Calculated properties

BGa3N4 (P63mc)
functional: PET-MAD-S 1.6 (machine-learned potential)
energy of mixing from GaN and BN in the P63mc structure: 152.6 meV/atom

BGaN2 (Pmc21)
functional: PET-MAD-S 1.6 (machine-learned potential)
energy of mixing from GaN and BN in the P63mc structure: 238.6 meV/atom